crystal & symmetry & case & functional & remark & result \\
\hline
SiMe3(NEt2) adsorbed on bare β-Mo2N(001) & - & coverage 0.69 per nm², intact & rev-vdW-DF2 & the same calculation in r2SCAN+rVV10 missed its lab check; the surface is metastable, as it has a lower form & adsorption energy, defined as E(adsorbate/surface) − E(surface) − E(free adsorbate) -1.11 eV \\
hydroxylated monoclinic ZrO$_{2}$($\bar{1}$11) facet bearing 4.5 bridging OH groups per square nanometer & - & reaction O-H* + MoO2Cl2 → O-MoO2Cl* + HCl at a full inhibitor layer of trimethoxy(propyl)silane (bound by Si(nPr)(OMe)3 + H* → SiC5H13O2* + CH4O; 2.3 per nm²), less one molecule per cell,, 1.33 nm² surface unit cell, gas-phase pressure of 10 Pa & transition-state theory on HSE06-D3(BJ)//r2SCAN+rVV10 & not checked against measurements; with estimated vibrations & activation energy from the local Arrhenius slope for gaseous product desorption at 400 °C 0.42 eV; common logarithm of k$_{des}$ in s⁻¹ for the volatile product at 400 °C 12.1 \\
an adatom of K on free-standing monolayer 1T-PtSe2 & - & - & rev-vdW-DF2 & depends on the cell's size; a carrier spreads over the cell; not checked against measurements & binding energy of the free neutral atom to the sheet (positive if bound) 1.96 eV \\
an isolated pair of neutral B and Ar atoms & - & lowest electronic state found, head-on collision, by centre-of-mass energy & scalar-relativistic LDA & not checked against measurements & r$_{min}$ at 1000 eV 0.2946 angstrom; r$_{min}$ at 3000 eV 0.1668 angstrom \\
a-InZnO (In:Zn = 2:1) & - & In atom (bonded to 5 O at 2.08 to 2.26 Å), melt-quench model no. 2, without defects & LAK on r2SCAN geometries & such values missed their lab check, which had only other elements; a learned potential made the glass & C_Q(¹¹⁵In) 130 MHz \\
the aqueous cleavage of the Si-N bond of Si(OH)3-N(SiH3)2 (a cluster model of silicon nitride) by HF2⁻ with NH4⁺ & - & 3 further explicit waters, etchant at 1 mol/L, its parts already together, associative path & ωB97M-V/SMD//B3LYP-D4 & this method missed its lab check & electronic complexation energy (reactant complex minus separated reactants) -46.9 kJ/mol; E$_{elec}$ rel. to isolated reactants (TS1, Si-F formation/H transfer) -15.2 kJ/mol; electronic energy of the first intermediate (adduct) relative to the separated reactants -43.7 kJ/mol; TS2 electronic energy (H transfer, vs. free reactants) -9.2 kJ/mol; electronic energy of the addition intermediate Int2 relative to the separated-reactant asymptote -57.4 kJ/mol; electronic energy of the third transition state (Si–N bond breaking) with respect to the separated reactants -55.5 kJ/mol \\
a-TiO$_{2}$ (4.1 OH/nm²) & - & HfCl4 adsorbed on a full inhibitor layer of trimethoxy(propyl)silane (bound by Si(nPr)(OMe)3 + H* → SiC5H13O2* + CH4O; 2.0 per nm²), 1.46 nm² surface unit cell & ωB97M-V//r2SCAN+rVV10 & not checked against measurements; it binds more strongly between the inhibitors; one patch of a glass that a learned potential made & energy change on adsorption of the intact molecule (negative if bound) -1.67 eV \\
methylated amorphous SiO$_{2}$ with 2.8 Si-CH$_{3}$/nm² and 1.4 OH/nm² (model of SiOCH) & - & reaction C4H7O2* + H* → nPrCOOH at a full inhibitor layer of butanoic acid (bound by nPrCOOH + OH* → C4H7O2* + H2O; 0.7 per nm²), 1.45 nm² surface unit cell & r2SCAN+rVV10 & one patch of a glass that a learned potential made; the saddle may be that of another motion; the slab may have a lower form & Bader charge of the reacting Si atom at the transition state 3.34 e; Bader charge of the reacting H atom at the transition state 0.62 e \\
gas-phase dissociative ionization e⁻ + Zr(NEtMe) → Zr⁺ + NEtMe + 2 e⁻ & - & - & PBE0-D3(BJ)//ωB97X-D3(BJ) & not checked against measurements; a ground state's spin is unsure; an atom's spin-orbit lowering may be too small & E$_{th}$ (thermochemical, 0 K) 9.80 eV \\
Mo & Im$\bar{3}$m & Mo-site Rh at the energy barrier top for 1/2[11$\bar{1}$] shear on (112) & RPBE on r2SCAN geometries & not checked against measurements & segregation energy at the site closest to the fault plane (negative = bound) -0.881 eV \\
melt-quenched amorphous InGaZnO$_{4}$ (quench rate 270 K/ps) & - & O atom (bonded to 2 In and 2 Zn; 3.56 Å from the defect) at interstitial H (charge -1; as a hydroxyl; nearest metals Ga at 2.5 Å, In at 2.7 Å, Zn at 3.0 Å, In at 3.4 Å and In at 3.5 Å) & r2SCAN & such values missed their lab check; a learned potential made the glass; it may ionize in a larger cell; metals trap two of the electrons, and in HSE06 such forms are almost never as stable as charge +1 & nuclear quadrupole coupling constant C_Q of ¹⁷O 2.11 MHz; EFG asymmetry parameter η 0.70 \\
wurtzite GaN with La on 33.3% of the cation sites & - & (0001) film at -1% biaxial strain, one quasi-random Ga32La16N48 cell & r2SCAN & not checked against measurements & static dielectric tensor component ε$_{11}$ = ε$_{22}$ at constant strain (3 ∥ c) 17.49; clamped static relative permittivity along the c axis 19.41 \\
freestanding (100)-oriented Hf$_{0.5}$Zr$_{0.5}$O$_{2}$ thin film 6 cation layers thick, cut from the ferroelectric orthorhombic Pca2_1 phase & - & polar axis along c, alternating Hf and Zr planes, 2 HF adsorbed per 26 Å² surface cell on each side & r2SCAN+rVV10 & not checked against measurements & d$_{avg}$(OH–cation) for 2-fold coordination at the positive polar surface 2.12 angstrom; average Bader charge q$_{B}$ of OH bridging 2 cations on the positively polarised face -0.63 e \\
Ir & Fm$\bar{3}$m & freestanding (100) thin film (t = 1.35 nm), at 300 K, for charge transport in the [001] direction in a slab of 7 atomic planes & r2SCAN & not checked against measurements & width-normalised Sharvin conductance G$_{Sh}$/W 30.5 G₀/nm; ballistic electrical conductance divided by cross-section area 1.75 ×10¹⁵ S/m²; bulk-normalized ballistic conductance per area 0.867; bulk-normalized conductivity (CRTA, same τ as bulk) 0.686 \\
CH3NCH2 adsorbed on Ni/Si-terminated NiSi(010) (axes b < a < c) & - & - & detailed balance with unit sticking on r2SCAN+rVV10//rev-vdW-DF2 & the same calculation in rev-vdW-DF2 missed its lab check on binding energies & common logarithm of the desorption rate coefficient k$_{des}$ in s⁻¹ at 200 °C -11.1; common logarithm of the desorption rate coefficient k$_{des}$ in s⁻¹ at 300 °C -6.0; common logarithm of the desorption rate coefficient k$_{des}$ in s⁻¹ at 400 °C -2.5 \\
amorphous In-Ga-Zn oxide (In:Ga:Zn = 1:1:2) & - & Ga atom (bonded to 4 O; 3.17 Å from the defect) at an O vacancy holding one H (charge +1; as H on metal; the missing O was bonded to 2 Ga and 1 Zn; nearest metals Ga at 1.8 Å, Ga at 2.1 Å, Ga at 3.2 Å, Zn at 3.4 Å and Zn at 3.4 Å) & HSE06 on r2SCAN geometries & such values missed their lab check; a learned potential made the glass; includes a lasting rearrangement of the glass & ⁷¹Ga C_Q 14.3 MHz \\
EtSH adsorbed on bare monoclinic WO3(001) & - & intact molecule, surface coverage 0.92 nm^-2 & r2SCAN+rVV10 & - & Bader charge on the adsorbate (net, positive for electron loss) 0.16 e; vacuum-level change caused by the adsorbate -0.70 eV \\
C$_{2}$H$_{5}$ adsorbed on the Si-terminated NiSi$_{2}$(111) surface & - & - & r2SCAN+rVV10//rev-vdW-DF2 & the same calculation in rev-vdW-DF2 missed its lab check & formation energy relative to CH$_{4}$(g) and H$_{2}$(g) 0.35 eV \\
pyrrole adsorbed on TiN(111), with a full layer of NH in the places of the next N & - & intact molecule, surface coverage 1.08 nm^-2 & r2SCAN+rVV10 & not checked against measurements; an idealized termination & adsorption energy, defined as E(adsorbate/surface) − E(surface) − E(free adsorbate) -0.47 eV \\
a-Al$_{2}$O$_{3}$ on a-In$_{3}$GaZn$_{2}$O$_{8}$ & - & In atom (bonded to 4 O at 2.03 to 2.12 Å; 3.5 Å from the defect's centre; 4.9 Å into the amorphous In3GaZn2O8 from the interface) at an O vacancy with added 2 H (charge +2; 2.0 Å into the amorphous In3GaZn2O8 from the interface) in a stack & HSE06 ΔSCF & atoms' shifts narrowly missed their lab check; one small model of the interface; includes a wider rearrangement of the stack; the passivant doesn't stay bonded at the defect & In 3d binding energy shift with respect to the same atom without the defect 1.06 eV \\
the gas-phase protolysis TiI4 + HCOOH → Ti(HCOO)I3 + HI & - & - & ωB97X-D3(BJ) & - & Ti–I interatomic distance for the bond that reacts in the first reactant 2.49 angstrom; Ti–I Mayer bond order in the first reactant (reacting bond) 1.33; atomic charge of Ti in the first reactant from Hirshfeld population analysis 0.17 e; R_H–O (reacting bond in reactant 2) 0.97 angstrom; second-reactant Mayer bond order for the H–O bond that undergoes reaction 0.95 \\
H$_{2}$S adsorbed on Cl-terminated Ge(100)-(2×1) with one Cl per dimer atom & - & intact molecule, surface coverage 0.78 nm^-2 & RPBE-D3//r2SCAN+rVV10 & not checked against measurements & adsorption energy, defined as E(adsorbate/surface) − E(surface) − E(free adsorbate) -0.16 eV \\
Y-substituted polar orthorhombic ZrO$_{2}$ with Y on 6.25% of cation sites and 1.56% of the O sites vacant to compensate it & - & (001) epitaxial film, biaxial strain of -2%, alloy modelled by one Zr$_{30}$Y$_{2}$O$_{63}$ SQS, spatially uniform switching where the spacer layers turn polar and the polar layers turn into spacers & PBEsol & the same calculation in r2SCAN+rVV10 missed its lab check; real films switch at far lower fields & intrinsic coercive field from the maximum slope of the switching path, forward 7.8 MV/cm; intrinsic coercive field for backward switching, from the steepest slope of the energy path 5.8 MV/cm \\
wurtzite AlN with Gd on 8.33% of the cation sites & - & (0001) film at +2% biaxial strain, one quasi-random Al44Gd4N48 cell & r2SCAN & the same calculation in HSE06 missed its lab check; 4f levels left out & calculated E$_{gap}$ (counting any defect levels) 3.94 eV \\